Computed values

compound & space group & case & theory & remark & result \\
\hline
reactant complex of the gas-phase reaction RuCp2 + Si(OH)(OSiH3)3 → RuCp(OH) + Si(OSiH3)3(cyclo[CHCHCHCHCH]) & - & singlet; second reactant: a molecular model of a lone silanol; surface modeled: silica & PW6B95-D3(BJ)//ωB97X-D3(BJ) & not checked against measurements & ΔH(298 K) relative to separated reactants -44.4 kJ mol⁻¹ \\
HZO & No. 7 & Y-for-Zr substitution neighboring an O vacancy, polar orthorhombic phase, Hf and Zr in alternate (001) planes, charge 0, spin 1/2, on the O site with 1 Hf and 2 Zr at a mean 2.11 Å, about C1 symmetry, nucleus: Zr with 6 O at 2.01 to 2.25 Å, 3.59 Å from the atom with the most spin & PBEsol on HSE06 geometries & the isotropic part lacks core polarization & anisotropic component (A∥ − A_iso)/2 of the ⁹¹Zr hyperfine tensor -10.6 MHz \\
gaseous Ti(OMe)3(NHMe2) & - & name: (dimethylamine)trimethoxotitanium & ωB97M-V//ωB97X-D3(BJ) & not checked against measurements; the ion is at best metastable; a ground state's spin is unsure; spin-contaminated & EA (adiabatic) -0.41 eV \\
gas-phase dissociative electron attachment e⁻ + Si(CH2tBu)F3 → SiF3 + CH2tBu⁻ & - & - & CCSD(T)//ωB97X-D3(BJ) & not checked against measurements & 0 K thermochemical limit for the reaction 4.10 eV \\
thermal ALD of CuAl2 on Al-terminated θ-CuAl2(001) from [CuI]3, then Al(CH3)2Cl, then H2 & - & doses: 10 Pa for 2 s then 100 Pa for 10 s then 100 Pa for 10 s, with 5 s purges & a mean-field microkinetic model on RPBE//rev-vdW-DF2 (worse than guessing on published processes) & this model missed its lab check; growth may be false or begin too cold, as the functionals may put it too far downhill; growth from the precursor alone may be false; saturation is unsure, as dense layers rebuild the surface; self-limited growth, off the film's composition, with solid C favoured; the amount may depend on the film's assumed reach & net growth per cycle of aluminum at a deposition temperature of 300 °C 20 atoms/nm²; net growth per cycle of copper at a deposition temperature of 300 °C 24 atoms/nm² \\
Ti at the coincidence interface of Rh(111) with Ti(0001) & - & one solute atom per 1.00 nm², matched at 16:13 surface cells, rotated by 13.9°, Ti strained by 1.6% and 1.6% & r2SCAN & not checked against measurements; an idealized interface, with no sites tried inside the Ti; the conductor would break within itself first & E_seg^FS, solute from a bulk substitutional site in Rh to the Rh fracture surface (negative = binding) -0.30 eV \\
Si3N4 on the polar faces of GaN & - & N vacancy (charge +3; 6.0 Å into the GaN from the interface at the N face (000-1) of GaN; nearest its centre are Ga at 2.4 Å, Ga at 2.4 Å and Ga at 2.4 Å) in a stack & PBEsol on HSE06 geometries & atoms' shifts narrowly missed their lab check; one small model of the interface & defect-induced initial-state Ga 2p binding-energy shift averaged over 4 atoms 2.4 Å from the defect center 1.94 eV; defect-induced initial-state N 1s binding-energy shift averaged over 2 atoms 3.1 Å from the defect center 1.35 eV; defect-induced Ga 2p BE shift in the initial-state approximation (one atom, 3.2 Å from the defect center) 1.16 eV; defect-induced ΔE_B(N 1s) (initial state, averaged over 6 atoms 3.2 Å from the defect center, lower of 2 distinct values there) 1.29 eV; initial-state contribution to the defect-induced N 1s binding-energy shift ΔE_B, averaged over 4 atoms 3.2 Å from the defect center (algebraically higher of 2 distinct shifts at that distance) 1.33 eV \\
sapphire (alumina) & - & Mg-for-Al substitution neighboring a Mg-for-Al substitution, lowest-energy configuration for each charge state & HSE06 & the spin is unsure; the supercell may bias an open shell's anisotropy; it may have changed its form; not checked against measurements & E_form(ε_biax = -2%) − E_form(ε_biax = 0), (001) plane, q = +1, E_F = E_V 516 meV; E_form(ε_biax = +2%) − E_form(ε_biax = 0), (001) plane, q = +1, E_F = E_V -535 meV \\
In₂O₃ with an amorphous structure & - & In atom (with a share of the trapped electrons; neighbours O at 2.16, 2.18, 2.21, 2.32 and 2.43 Å; nearest metal In at 2.83 Å; 2.75 Å from the defect) at interstitial H (charge -1; as a hydroxyl; nearest metals In at 2.5 Å, In at 2.6 Å, In at 2.8 Å, In at 2.8 Å and In at 3.0 Å) & r2SCAN & such values missed their lab check, which had only other elements; a learned potential made the glass; it may ionize in a larger cell; metals trap two of the electrons, and in HSE06 such forms are almost never as stable as charge +1; includes a lasting rearrangement of the glass & quadrupole coupling constant C_Q of ¹¹⁵In -141 MHz; EFG asymmetry parameter η 0.79 \\
cubic lanthanum oxide & No. 206 & Ar interstitial & r2SCAN & the spin is unsure; a lower state may be missing & unpaired electron number in the q = 0 state 0.0; unpaired electron number in the q = -1 state 1; local magnetic moment on the Ar atom in charge state -1, within its PAW sphere 0.00 Bohr magnetons \\
reaction Ni(CH2CHCH2)(Cp)* → Ni(Cp)* + CH2CHCH2* on Ni/Si-terminated NiSi(111) precovered with 3.5 CH3 per nm² & - & slab cell with a surface area of 1.16 nm² & r2SCAN+rVV10//rev-vdW-DF2 & the same calculation in rev-vdW-DF2 missed its lab check on clean surfaces' barriers; the layer rearranges into a higher form than its reference, and a lower one may exist; DFT didn't follow the whole path & activation energy from the adsorbed reactant 0.55 eV; E_TS relative to the gas-phase reactant -0.77 eV \\
InGaZnO₄ with an amorphous structure & - & O atom (of those within 4 Å) whose 1s level changes most at an O vacancy holding one H (charge -1; with two electrons trapped on metals) & HSE06 on r2SCAN geometries & such values missed their lab check; a learned potential made the glass; most sites may ionize in a larger cell; some sites aren't minima in HSE06; some sites include a lasting rearrangement of the glass; most sites are probably less stable than at charge +1 & mean abs(C_Q) of ¹⁷O bonded to 2 In and 1 Ga (9 sites) 4.61 MHz; ¹⁷O NQCC magnitude abs(C_Q), averaged over the 7 sites where it is bonded to 2 In, 1 Ga and 1 Zn 3.06 MHz; mean abs(C_Q) of ¹⁷O bonded to 2 In and 2 Zn (4 sites) 3.39 MHz; ¹⁷O NQCC magnitude abs(C_Q), averaged over the 7 sites where it is bonded to 1 In, 1 Ga and 1 Zn 5.25 MHz; ¹⁷O NQCC magnitude abs(C_Q), averaged over the 5 sites where it is bonded to 1 In, 1 Ga and 2 Zn 2.57 MHz; mean abs(C_Q) of ¹⁷O bonded to 1 In and 3 Zn (6 sites) 3.18 MHz \\
amorphous phase of In-Ga-Zn-O with 2:1:3 cation stoichiometry & - & O atom (neighbours Zn at 1.87 Å (which has 3 O), Zn at 1.98 Å (4 O), Zn at 2.04 Å (4 O), Zn at 2.07 Å (5 O); 2.93 Å from the defect) at an O vacancy (charge +2; the missing O was bonded to 2 Ga and 1 Zn; nearest metals Ga at 1.4 Å, Zn at 2.2 Å, Ga at 2.5 Å, Zn at 2.7 Å and Zn at 2.8 Å) & r2SCAN with a full core hole & such values missed their lab check; a learned potential made the glass; includes a lasting rearrangement of the glass & O K-edge NEXAFS onset shift referenced to the same atom without the defect 0.21 eV; O K-edge XAS centroid shift vs. the same atom in the defect-free structure -0.40 eV \\
platinum dialuminide & No. 225 & V_Al–Br complex & r2SCAN & not checked against measurements; the lowest interstitial has a host atom off its site, which may take a high barrier to reach; in the undisturbed crystal it would dissolve less, bind to vacancies much more strongly and perhaps move faster & log10 of the vacancy concentration per host atom required to trap 50% of the Br at 100 °C -12.4; log10 of the vacancy concentration per host atom required to trap 50% of the Br at 400 °C -6.6; log10 of the vacancy concentration per host atom required to trap 50% of the Br at 800 °C -4.0 \\
α-cristobalite SiO2(101) with 4.9 NH2 per nm² & - & etch step (*O)3Si(OH) + H2O(g) + H2O(g) → (*O)2Si(OH)2 + *OH + H2O(g) (H2O breaking the Si-O back bond, with a second H2O as the proton's relay), 1.63 nm² cell & HSE06-D3(BJ)//r2SCAN+rVV10 & the surface is metastable, as it has a lower form & calculated thin-slab bandgap (before the etch step, surface states included) 6.18 eV; position of the slab's highest filled level prior to reaction, with the vacuum level set to zero -6.90 eV; lowest unoccupied orbital energy of the initial slab on the absolute vacuum scale -0.72 eV; calculated thin-slab band gap including surface states at the transition state 5.96 eV; calculated electronic gap of the thin product slab (surface states included, no gas-phase products present) 6.02 eV; highest occupied energy level of the slab relative to vacuum after the reaction step and removal of any gaseous product -6.68 eV \\
hydroxylated monoclinic HfO2(-111), with 2.3 terminal OH, 2.3 bridging OH and 2.3 H2O per nm² & - & Hf atom (bonded to 4 Cl, and to 2 O of the surface) of intact adsorbed HfCl4, coverage 0.76 per nm² & HSE06 ΔSCF on r2SCAN+rVV10 geometries & its lab check passed, but had no case like this; a bond of the surface opens; less sure for a transition metal in a compound & Hf 4f7/2 chemical shift referenced to the substrate's own Hf 4f7/2 line 1.15 eV \\